r²SCAN run on SrTlBr₃ [Pnma] finished: ΔH_f = -1.9 eV/atom
r²SCAN+rVV10 run on Na5Tl2Cl7 [Cmmm] finished: mass density = 3.75 g cm⁻³, cohesive energy = 3.24 eV/atom
r²SCAN+rVV10 run on NiTa₄P [P4/nbm], spin polarization neglected finished: mass density = 14.71 g cm⁻³, cohesive energy = 7.62 eV/atom, DOS at E_F = 0.642 per eV per atom
r²SCAN+U run on Fe₂CoSiO₆ [R3] finished: mass density = 5.18 g cm⁻³, decomposition energy (negative if stable) = 116 meV per atom
PBEsol+DMFT at 600 K with a fixed double counting run on ZnPt₂Mn [P4/mmm], double counting: fixed, kelvin: 600 finished: magnetic-ion contribution to the states at the poorer edge of the DMFT gap (0 if there is no gap or a wide band sets it) = 0.0 %
r²SCAN run on Ba₂YbB₂O₆ [C2/m] finished: compression modulus = 88 GPa
PBEsol against the same mixture run on Sc₃CNF₂ [P2₁/m], compare: mixture finished: energy above the competing phase assemblage at the GGA-PBEsol level = 17 meV per atom
r²SCAN run on CuSc₂Si₂ [C2/m] finished: mean atomic volume = 17 Å³/atom
r²SCAN run on MnFe2Se4 [I-4] finished: mean atomic volume = 25 Å³/atom
r²SCAN+rVV10 run on Al3SbTe6 [P31m] finished: net magnetic moment μ = 0.0 μ_B/atom
DD-r²SCANH with spin-orbit coupling run on BaHfF6 [R-3] finished: computed electronic band gap = 12.7 eV
r²SCAN run on Rh₃VGe₂ [P2₁/m] finished: maximum magnetic moment on an individual atom = 1.86 μB, saturation magnetisation μ_0M_s = 0.00 T, magnitude of the spin polarisation of the Fermi-level density of states = 0.0 %, energy advantage of parallel spin alignment over the best alternative arrangement = -9 meV per magnetic atom